DFT results

Compound, Symmetry, System, Theory, Remark, Resistivity of a 5 nm wide square wire at 295 K [μΩ·cm], Resistivity of a 10 nm wide square wire at 295 K [μΩ·cm], Resistivity of a 20 nm wide square wire at 295 K [μΩ·cm]
B19 WIr, Pmma, "(010) top surface, current along [100], single crystal with fully diffuse surfaces", r²SCAN + a Boltzmann size-effect model, not checked against measurements; its bulk resistivity comes from a calculation that missed its lab check, 23.7, 18.1, 14.9